MgZn5Se4Te2 (10-10) (P31m, no. 157), 18.5 Å slab | TM | ionization potential 5.56 eV
GaAlSeS (P-3m1, no. 164), 2D form, number of layers: 4 | r2SCAN | ionization potential 6.25 eV
Hg2SeTe (P-4m2), (100) surface, 6.7 Å film | HISS+SOC | ionization potential 5.57 eV
RuSbAs (0 1 0) (P21/c, no. 14), 12.8 Å slab | PBEsol | ionization potential 4.87 eV
CaMnF6 (C2/m), (100) surface, 11.7 Å film | optPBE-vdW | ionization potential 8.22 eV
TiCl2 (Fmm2, no. 42), 2D form, number of layers: 3 | HSE06+D3 | ionization potential 4.46 eV
MgLa2IrO6 (P21/c), (010) surface, 8.4 Å film | r2SCAN | ionization potential 4.52 eV
TeAsCl, 2D form | r2SCAN (remark: doubtful) | ionization potential 7.13 eV
InGaAlAs3 (11-20) (P3m1, no. 156), 4.1 Å slab | SCAN | ionization potential 5.54 eV
SiSbTe3 (R-3, no. 148), 2D form, number of layers: 2 | r2SCAN+rVV10 | ionization potential 4.94 eV
Ga5PAs3Sb (0 1 0) (Cm, no. 8), 8.1 Å slab | PBEsol | ionization potential 4.93 eV
Ag2S (0 0 1) (P212121, no. 19), 10.6 Å slab | HISS | ionization potential 6.33 eV
Sb4STe5 (Cm), sheet, 3 layers | PBEsol (remark: doubtful) | ionization potential 4.42 eV
W4MoS7Se3 (Cm, no. 8), 2D form, number of layers: 2 | HSE06+D3(BJ) (remark: doubtful) | ionization potential 5.78 eV
SbS2, Se substituting for S (next to 1 Sb) in a sheet, 1 in 20 | BLYP+D3 (remark: doubtful: the cells may differ in a second way, such as a distortion that only some of them made, so their differences needn't come from the stated change) | ionization potential 4.50 eV
KScS2 (11-20) (R-3m, no. 166), 5.7 Å slab | PBEsol | ionization potential 4.38 eV
SrAg2Te2 (10-11) (P-3m1, no. 164), 3.5 Å slab | N12 | ionization potential 3.97 eV
InSe2, 2D form | r2SCAN+D3(BJ)-ATM | ionization potential 5.88 eV
Ge6SnSe8, 2D form | r2SCAN | ionization potential 5.59 eV
LiTl2TiCl6 (10-10) (R-3, no. 148), 4.0 Å slab | r2SCAN | ionization potential 4.69 eV
Ca2MoN3 (1 0 0) (P-1, no. 2), 9.8 Å slab | MVS | ionization potential 2.50 eV
TlGeF2Br (P21/m, no. 11), 2D form, 1-layer | HSE06 | ionization potential 6.33 eV
TlF (Pmmn), (010) surface, 4.4 Å film | PBEsol | ionization potential 6.03 eV
Na6OTe2 (10-10) (P-3m1, no. 164), 17.6 Å slab | HSE06 | ionization potential 4.93 eV